Electrons as charge carriers in Sr<sub>3</sub>Zn<sub>2</sub>P<sub>4</sub> (space group No. 12) was studied in HSE06 + spin-orbit coupling, where its peak τ-scaled power factor σS²/τ at 300 K equals 8.0 ×10¹⁰ W/(m K² s), its peak τ-scaled power factor σS²/τ at 600 K equals 16 ×10¹⁰ W/(m K² s) and its peak τ-scaled power factor σS²/τ at 900 K equals 22 ×10¹⁰ W/(m K² s).
Within HSE06 + spin-orbit coupling, electrons as charge carriers in GaAlS<sub>3</sub> (space group No. 9) is found to have a maximum PF/τ at 300 K with a Seebeck coefficient of at least 100 μV/K in magnitude of 15 ×10¹⁰ W/(m K² s).
Within r2SCAN + spin-orbit coupling, electrons as charge carriers in K<sub>2</sub>CuVS<sub>4</sub> (space group No. 70) (remark: The undoped crystal's own electrons and holes change the coefficient by 10 μV/K or more up to 10¹⁸ per cm³ at 900 K, and the second set's often at heavier doping and lower temperature too. Those values hang on the gap, and on giving electrons and holes the same relaxation time. r2SCAN usually makes a gap too narrow. HSE06 gives these bands a gap of 2.29 eV) is found to have a peak τ-scaled power factor σS²/τ at 300 K of 9.6 ×10¹⁰ W/(m K² s), a peak τ-scaled power factor σS²/τ at 600 K of 16 ×10¹⁰ W/(m K² s) and a peak τ-scaled power factor σS²/τ at 900 K of 18 ×10¹⁰ W/(m K² s).
Within HSE06 + spin-orbit coupling, electrons as charge carriers in SnSiSe<sub>4</sub> (space group No. 112) is found to have a peak τ-scaled power factor σS²/τ at 300 K of 2.8 ×10¹⁰ W/(m K² s), a peak τ-scaled power factor σS²/τ at 600 K of 9.0 ×10¹⁰ W/(m K² s) and a peak τ-scaled power factor σS²/τ at 900 K of 17 ×10¹⁰ W/(m K² s).
Electrons in SrAgAsO4 (space group Cmcm) was studied in HSE06 + spin-orbit coupling, where its peak τ-scaled power factor σS²/τ at 300 K equals 2.6 ×10¹⁰ W/(m K² s), its peak τ-scaled power factor σS²/τ at 600 K equals 7.4 ×10¹⁰ W/(m K² s) and its peak τ-scaled power factor σS²/τ at 900 K equals 13 ×10¹⁰ W/(m K² s).
Electrons as charge carriers in InAl(BO<sub>3</sub>)<sub>2</sub> (space group No. 148) was studied in HSE06 + spin-orbit coupling, where its peak τ-scaled power factor σS²/τ at 300 K equals 3.3 ×10¹⁰ W/(m K² s), its peak τ-scaled power factor σS²/τ at 600 K equals 9.1 ×10¹⁰ W/(m K² s) and its peak τ-scaled power factor σS²/τ at 900 K equals 16 ×10¹⁰ W/(m K² s).
Electrons in Cs2HgSe2 (space group Pbam) was studied in HSE06 + spin-orbit coupling, where its maximum PF/τ at 300 K with a Seebeck coefficient of at least 100 μV/K in magnitude equals 3.1 ×10¹⁰ W/(m K² s) and its maximum PF/τ at 600 K with a Seebeck coefficient of at least 100 μV/K in magnitude equals 15 ×10¹⁰ W/(m K² s).
Within HSE06 + spin-orbit coupling, electrons as charge carriers in Y<sub>3</sub>ScO<sub>6</sub> (space group No. 148) is found to have a peak τ-scaled power factor σS²/τ at 300 K of 4.3 ×10¹⁰ W/(m K² s), a peak τ-scaled power factor σS²/τ at 600 K of 12 ×10¹⁰ W/(m K² s) and a peak τ-scaled power factor σS²/τ at 900 K of 21 ×10¹⁰ W/(m K² s).
Electrons in delafossite CuTaN2 (space group R-3m) was studied in r2SCAN + spin-orbit coupling (remark: The undoped crystal's own electrons and holes change the coefficient by 10 μV/K or more up to 10¹⁸ per cm³ at 600 K and up to 10¹⁹ at 900 K, and the second set's often at heavier doping and lower temperature too. Those values hang on the gap, and on giving electrons and holes the same relaxation time. r2SCAN usually makes a gap too narrow. HSE06 gives these bands a gap of 1.45 eV), where its peak τ-scaled power factor σS²/τ at 300 K equals 28 ×10¹⁰ W/(m K² s), its peak τ-scaled power factor σS²/τ at 600 K equals 62 ×10¹⁰ W/(m K² s) and its peak τ-scaled power factor σS²/τ at 900 K equals 97 ×10¹⁰ W/(m K² s).
Within r2SCAN + spin-orbit coupling, electrons in WTe2 (space group Pmn21) (remark: The undoped crystal's own electrons and holes change the coefficient by 10 μV/K or more up to 10²⁰ per cm³ at 300 K, up to 10²⁰ at 600 K and up to 10²¹ at 900 K, and the second set's often at heavier doping and lower temperature too. Those values hang on the overlap, and on giving electrons and holes the same relaxation time. r2SCAN can close a real gap. HSE06 gives these bands no gap) is found to have a peak τ-scaled power factor σS²/τ at 300 K of 6.2 ×10¹⁰ W/(m K² s), a peak τ-scaled power factor σS²/τ at 600 K of 15 ×10¹⁰ W/(m K² s) and a peak τ-scaled power factor σS²/τ at 900 K of 21 ×10¹⁰ W/(m K² s).
Hole transport in CaSc<sub>2</sub>Se<sub>4</sub> (space group No. 10) was studied in HSE06 + spin-orbit coupling, where its maximum PF/τ at 300 K with a Seebeck coefficient of at least 100 μV/K in magnitude equals 3.2 ×10¹⁰ W/(m K² s) and its maximum PF/τ at 600 K with a Seebeck coefficient of at least 100 μV/K in magnitude equals 13 ×10¹⁰ W/(m K² s).
Electrons in α-SnS (space group Pnma) was studied in r2SCAN + spin-orbit coupling (remark: The undoped crystal's own electrons and holes change the coefficient by 10 μV/K or more up to 10¹⁸ per cm³ at 900 K, and the second set's often at heavier doping and lower temperature too. Those values hang on the gap, and on giving electrons and holes the same relaxation time. r2SCAN usually makes a gap too narrow. HSE06 gives these bands a gap of 1.17 eV), where its peak τ-scaled power factor σS²/τ at 300 K equals 15 ×10¹⁰ W/(m K² s), its peak τ-scaled power factor σS²/τ at 600 K equals 45 ×10¹⁰ W/(m K² s) and its peak τ-scaled power factor σS²/τ at 900 K equals 82 ×10¹⁰ W/(m K² s).
Electrons as charge carriers in CuPt-ordered InGaP<sub>2</sub> (space group No. 160) was studied in r2SCAN + spin-orbit coupling, where its maximum PF/τ at 300 K with a Seebeck coefficient of at least 100 μV/K in magnitude equals 1.4 ×10¹⁰ W/(m K² s) and its maximum PF/τ at 600 K with a Seebeck coefficient of at least 100 μV/K in magnitude equals 5.2 ×10¹⁰ W/(m K² s).
Electrons as charge carriers in Ag<sub>3</sub>Sn<sub>2</sub>Si<sub>3</sub>P<sub>6</sub> (space group No. 217) was studied in HSE06 + spin-orbit coupling, where its peak τ-scaled power factor σS²/τ at 300 K equals 10 ×10¹⁰ W/(m K² s), its peak τ-scaled power factor σS²/τ at 600 K equals 28 ×10¹⁰ W/(m K² s) and its peak τ-scaled power factor σS²/τ at 900 K equals 45 ×10¹⁰ W/(m K² s).
Electrons as charge carriers in MgHgSi<sub>2</sub>P<sub>4</sub> (space group No. 82) was studied in r2SCAN + spin-orbit coupling, where its peak τ-scaled power factor σS²/τ at 300 K equals 15 ×10¹⁰ W/(m K² s), its peak τ-scaled power factor σS²/τ at 600 K equals 44 ×10¹⁰ W/(m K² s) and its peak τ-scaled power factor σS²/τ at 900 K equals 79 ×10¹⁰ W/(m K² s).
Within HSE06 + spin-orbit coupling, electrons as charge carriers in Ba<sub>2</sub>Mg<sub>2</sub>As<sub>2</sub>O (space group No. 12) is found to have a peak τ-scaled power factor σS²/τ at 300 K of 3.0 ×10¹⁰ W/(m K² s), a peak τ-scaled power factor σS²/τ at 600 K of 10 ×10¹⁰ W/(m K² s) and a peak τ-scaled power factor σS²/τ at 900 K of 23 ×10¹⁰ W/(m K² s).